Calculated properties

HISS predicts that an interstitial H atom paired with substitutional vanadium on the Si site in 4H-silicon carbide (on the hexagonal site of Si, net spin 2 μB at charge 0 and 1 μB at charge -1, in a metastable form at charge 0) (remark: a lower electronic state was found; one vibration describes it poorly; such barriers missed their lab check, and real ones can be far lower) has a classical activation energy for electron capture at charge 0, from the CC diagram of 0.06 eV and a Marcus barrier height for electron trapping at the defect with charge 0 of 0.05 eV.

DFT-HSE06 predicts that a H–W defect pair (H(i)–W(Hf)) in monoclinic hafnium oxide (space group P2_1/c) (net spin 0 μB at charge +3 and 1 μB at charge +2) (remark: the pair isn't bound at some charges; the host also self-traps holes; such barriers missed their lab check, and real ones can be far lower) has a ΔE_b for hole capture, q = +2 (classical, from potential energy curves along the configuration coordinate) of 0.93 eV and a ΔE_b for h⁺ capture (Marcus), initial charge state +2 of 0.79 eV.

DD-r²SCAN predicts that substitutional Se on the O site (Se(O)) in β-gallium oxide (on the O site with 4 Ga neighbours at a mean 2.01 Å, net spin 0 μB at charge +6 and 1 μB at charge +5) (remark: it has rearranged away from the named sites; one charge is never the lowest (negative U); an unsure charge correction; the host also self-traps holes; such barriers missed their lab check, and real ones can be far lower) has a ΔE_b for hole capture, q = +5 (classical, from potential energy curves along the configuration coordinate) of 0.03 eV.

DD-r²SCAN predicts that an O–S defect pair (O(i)–S(Si)) in diamond cubic silicon (space group Fd-3m) (net spin 0 μB at charge +2 and 1 μB at charge +1) (remark: such barriers missed their lab check, and real ones can be far lower) has a ΔE_b for hole capture, q = +1 (classical, from potential energy curves along the configuration coordinate) of 0.06 eV and a ΔE_b for h⁺ capture (Marcus), initial charge state +1 of 0.04 eV.